DFT results

We ran HSE06 hybrid DFT on BaCaAu2Zn2 intermetallic [P-3m1] and found that its bulk modulus K is 43 GPa.
When Ga2S2Se [Imm2] is calculated with PET-OMAD-S (machine-learned potential), the bulk modulus K is 32 GPa.
When the niobium nickel silicide NbNi2Si3 [P-4m2] is calculated with SevenNet-l3i5 (machine-learned potential), the bulk modulus K is 163 GPa.
We ran SevenNet-0 (machine-learned potential) on the tantalum tungsten molybdenum phosphide TaW2MoP4 [C2] and found that its bulk modulus K is 217 GPa.
When the cesium mercury indium chloride CsHgInCl6 [P312] is calculated with PET-MAD-S 1.6 (machine-learned potential), the bulk modulus K is 18 GPa.
When AgAl5 intermetallic [P-3m1] is calculated with PET-OMat-S (machine-learned potential), the bulk modulus K is 76 GPa.
We ran DFT (PBEsol) on K3GaP2O8 [C2/m] and found that its bulk modulus K is 74 GPa.
We ran DFT (PBEsol) on Li7O2Cl3 [I4/mmm] and found that its bulk modulus K is 48 GPa.
When TaIr5 [Cmmm] is calculated with SevenNet-0 (machine-learned potential), the bulk modulus K is 338 GPa.
When CaLiScIn intermetallic [F-43m] is calculated with SOGGA, the bulk modulus K is 43 GPa.
We ran DFT (PBEsol) on WMn2Pt intermetallic [P4/mmm] and found that its bulk modulus K is 287 GPa.
When ZrAuGa [F-43m] is calculated with DFT (PBEsol), the bulk modulus K is 131 GPa.
When RuRh3 intermetallic [Pmmm] is calculated with DFT (PBEsol), the bulk modulus K is 309 GPa.
When Al2CTe [I-42d] is calculated with MACE-MPA-0 (machine-learned potential), the bulk modulus K is 83 GPa.
When In2AlNSb2 [P3m1] is calculated with HSE12s, the bulk modulus K is 60 GPa.
We ran DFT (PBEsol) on MgSc2In intermetallic [Cmcm] and found that its bulk modulus K is 65 GPa.
When LiCaIrH6 [F-43m] is calculated with DFT (PBEsol), the bulk modulus K is 50 GPa.
When TiNbMoGa intermetallic [P4mm] is calculated with PET-OMat-S (machine-learned potential), the bulk modulus K is 154 GPa.
When the titanium palladium sulfide TiPdS2 [R-3m] is calculated with DFT (PBEsol), the bulk modulus K is 95 GPa.
When Mn3PtN [P-4m2] is calculated with DFT (PBEsol), the bulk modulus K is 180 GPa.
We ran MACE-MPA-0 (machine-learned potential) on MgInZr8Ag2 intermetallic [I4/mmm] and found that its bulk modulus K is 81 GPa.
We ran DFT (PBEsol) on RbMgBi intermetallic [P4/nmm] and found that its bulk modulus K is 20 GPa.
When HfZrTiMnAl3 [P3m1] is calculated with DFT (PBEsol), the bulk modulus K is 107 GPa.
When the cesium palladium copper chloride Cs2PdCuCl6 [I4/mmm] is calculated with SevenNet-l3i5 (machine-learned potential) (remark: doubtful: the cell is unstable against strain in DFT), the bulk modulus K is 15 GPa.
When NiIn4 intermetallic [Pm-3m] is calculated with PET-OMat-S (machine-learned potential), the bulk modulus K is 49 GPa.
We ran DFT (PBEsol) on CdHgZn2Se4 [P3m1] and found that its bulk modulus K is 56 GPa.
When BaLuB2O6 [R-3] is calculated with SevenNet-0 (machine-learned potential), the bulk modulus K is 68 GPa.
We ran DFT (PBEsol) on the yttrium lutetium tantalum oxide YLu2TaO7 [Cmcm] and found that its bulk modulus K is 178 GPa.
When the hafnium vanadium titanium nitride HfVTi2N4 [I4/mmm] is calculated with PET-OMAD-S (machine-learned potential) (remark: not the ground state), the bulk modulus K is 263 GPa.
When Nb6CN5 [P-6m2] is calculated with DFT (PBEsol), the bulk modulus K is 328 GPa.
We ran HISS on VGeO4 [I-4] and found that its bulk modulus K is 20 GPa.
When Na4Zr2Se3S3 [Cm] is calculated with PET-OMat-S+D3(BJ) (machine-learned potential), the bulk modulus K is 40 GPa.